FeB-type titanium monosilicide in Pnma, Ta at infinite dilution by r2SCAN => enthalpy of solution of Ta substituting for Ti -1.07 eV, ΔH_sol(Ta on Ti site) at saturation 0.04 eV, volume change per Ta atom substituting for Ti 0.4 Å3, Ta_Ti–vacancy binding energy 0.13 eV